First-principles data

## Sc2PdCu2 [P4/mbm], Nb replacing Sc, site fraction 1/12
PBEsol results
energy of substitution: 1.23 eV